{"formula": "hexagonal V5Ge3", "sg": "#193", "case": "(0001) in-plane biaxial strain of +1.5%", "xc": "r2SCAN", "remark": "doubtful", "strain normal to the (0001) plane [%]": -0.316}
{"formula": "tetragonal WCr2PtC", "sg": "#123", "xc": "MACE-MPA-0 (machine-learned potential)", "elastic Debye temperature [K]": 441.7}
{"formula": "orthorhombic Nb2Sn3Pb", "sg": "#43", "xc": "PBEsol", "formation energy [eV per atom]": -0.12}
{"formula": "hexagonal Au2InGa2", "sg": "#194", "case": "under uniaxial strain of +1% in the [0001] direction", "xc": "CHGNet 0.3.0 (machine-learned potential)", "volume [Å³ per atom]": 21.1}
{"formula": "Sr4MgZnSb4", "sg": "Cm", "xc": "HSE06", "theoretical smallest direct gap [eV]": 1.315}
{"formula": "ReVS2Se2", "sg": "P-6m2", "case": "on the lattice of ZrVS2Se2", "xc": "rVV10", "density of states within about 0.2 eV of the Fermi level [states/eV per atom]": 0.644, "spin polarisation near the Fermi level [%]": 11.21, "largest spin moment on one atom [μB]": 1.248}
{"formula": "orthorhombic CdZn2STe2", "sg": "#21", "case": "(001) in-plane biaxial strain of -2%", "xc": "LDA", "density of states within about 0.2 eV of the Fermi level [states/eV per atom]": 0.019, "energy relative to the unstrained cell [meV/atom]": 5.245, "mean in-plane stress, positive in tension [GPa]": -1.833}
{"formula": "monoclinic Zr3PdNi3P4", "sg": "#6", "xc": "PET-OMat-S (machine-learned potential)", "shear modulus (Hill average) [GPa]": 76.06, "Young's modulus (Hill average) [GPa]": 195.0, "Poisson's ratio (Hill average)": 0.282, "longitudinal speed of sound in a polycrystal [km/s]": 6.130, "transverse speed of sound in a polycrystal [km/s]": 3.379, "elastic Debye temperature [K]": 450.5}